Q: What does HSE give for Y7ScO12 [Pm, #6] (remark: doubtful: the cell and its end members may not have kept one structure)?
A: The mixing enthalpy with respect to Pnma Sc2O3 and Pnma Y2O3 is 24.82 meV atom⁻¹.